Computed values

Within ωB97X-D3(BJ), gaseous Ru(vtms)(CO)3⁺ (doublet, cation of: tricarbonyl(vinyltrimethylsilane)ruthenium) is found to have a zero-point energy of 4.950 eV.

Within ωB97X-D3(BJ), gaseous Cu(Me-amd)2 (name: bis(N,N'-dimethylacetamidinato)copper) is found to have a zero-point energy of 7.147 eV.